r²SCAN and r²SCAN+rVV10 predicts that Ce(SO$_{4}$)$_{2}$·4H$_{2}$O (Fddd) has an ω$_{LO}$,max of 3473 1/cm.
r²SCAN predicts that Al$_{4}$RuY$_{2}$Ge$_{2}$ (I4/mmm) has a ħω_ph at 50% of cumulative ρ(77 K) of 17 meV.
r²SCAN gives Ac$_{2}$CN$_{2}$S$_{2}$ (C2/m) (at 300 kelvin) a lattice thermal conductivity (k$_{L}$) of 6.7 W m-1 K-1, a κ$_{L}$ (isotopically pure) of 6.7 W m-1 K-1, a lattice thermal conductivity κ$_{L}$ for 100 nm grains of 4.0 W m-1 K-1, a lattice thermal diffusivity α$_{L}$ of 4.5 mm²/s, a volumetric specific heat at constant volume of 1.49 MJ/(m³ K) and a heat-capacity-weighted phonon–phonon linewidth in per cent of frequency of 1.7.
r²SCAN gives MnNd$_{2}$BaS$_{5}$ (I4/mcm) (at 300 kelvin) a median heat-carrier MFP of 14 nm, a median group speed of heat-conducting phonon modes of 2.3 km s⁻¹ and a median heat-carrier lifetime of 5.8 ps.
PBEsol + spin-orbit coupling gives InAuNb$_{4}$ (Cmmm) a ρ$_{a}$(300 K) of 17 uOhm cm, a ρ$_{b}$(300 K) of 35 uOhm cm and a ρ (I ∥ c) at 300 K of 22 uOhm cm.
r²SCAN predicts that Na2ZnB6O11 (C2/c) has a static k value of 7.
r²SCAN+rVV10 predicts that hafnium tetrachloride (P2/c) has a phonon free energy at 50 K of 31 meV/atom, a phonon free energy at 100 K of 26 meV/atom, a phonon free energy at 200 K of 3 meV/atom, a phonon free energy at 298 K of -29 meV/atom, a phonon free energy at 600 K of -172 meV/atom and a phonon free energy at 1000 K of -421 meV/atom.
r²SCAN + spin-orbit coupling gives p-type transport in Sr$_{6}$ScAlB$_{6}$O$_{18}$ (R$\bar{3}$) (remark: The holes are so heavy that they may hop rather than move in bands, which the calculation assumes) a thermopower at 600 K for a doping level of 1e+18 cm⁻³ of 842 μV K⁻¹, a thermopower at 600 K for a doping level of 1e+19 cm⁻³ of 644 μV K⁻¹, a thermopower at 600 K for a doping level of 1e+20 cm⁻³ of 445 μV K⁻¹ and a thermopower at 600 K for a doping level of 1e+21 cm⁻³ of 246 μV K⁻¹.
HSE06 + spin-orbit coupling predicts that p-type transport in Nb$_{2}$BaO$_{4}$ (Pbcm) has a thermopower at 600 K for a doping level of 1e+18 cm⁻³ of 517 μV K⁻¹, a thermopower at 600 K for a doping level of 1e+19 cm⁻³ of 321 μV K⁻¹, a thermopower at 600 K for a doping level of 1e+20 cm⁻³ of 144 μV K⁻¹ and a thermopower at 600 K for a doping level of 1e+21 cm⁻³ of 48 μV K⁻¹.
HSE06 + spin-orbit coupling gives electrons in the conduction band of Sn$_{2}$Ca$_{3}$O$_{7}$ (Cmcm) a max. power factor/τ (T = 300 K) of 2.7 ×10¹⁰ W/(m K² s), a max. power factor/τ (T = 600 K) of 7.4 ×10¹⁰ W/(m K² s) and a max. power factor/τ (T = 900 K) of 13 ×10¹⁰ W/(m K² s).
r²SCAN predicts that Bi$_{2}$BaO$_{6}$ (P$\bar{3}$1m) (at 600 kelvin) has a lattice thermal conductivity (κ$_{l}$) along [100] of 2.5 W m-1 K-1, a κ$_{L}$,b of 2.5 W m-1 K-1 and a lattice thermal conductivity along [001] of 1.3 W m-1 K-1.
r²SCAN gives copper hydrogen phosphate (R$\bar{3}$) a Cu root mean square displacement (1D RMSD) at 298 K of 0.087 Å, a H root mean square displacement (1D RMSD) at 298 K of 0.167 Å, a P root mean square displacement (1D RMSD) at 298 K of 0.078 Å and an O root mean square displacement (1D RMSD) at 298 K of 0.102 Å.
r²SCAN and r²SCAN+rVV10 predicts that CuIn5Te8 (P-42m) has an ε$_{inf}$ of 10.0, an ionic contribution to the dielectric constant of 3.01, a refr. index of 3.16, an optical anisotropy Δn of 0.049, a sub-bandgap reflectance of 0.270 and an α$_{e}$ of 85.6 Å³ per formula unit.
r²SCAN gives KH$_{3}$PO$_{3}$F (P2$_{1}$/c) a band center of the strongest IR absorption of 2816 1/cm, an intensity of the strongest infrared line of 2921 km/mol, a total integrated IR intensity of 10438 km/mol and an ω$_{LO}$,max of 2927 1/cm.
r²SCAN+U gives MgGaMoO4 (Imma) a specific heat at constant volume at 298 K of 0.509 J/g·K.
r²SCAN + spin-orbit coupling predicts that p-type transport in yttrium iodide (R$\bar{3}$) has a largest ratio of power factor to scattering time at 300 K with a thermopower of at least 100 μV/K in magnitude of 6.7 ×10¹⁰ W/(m K² s).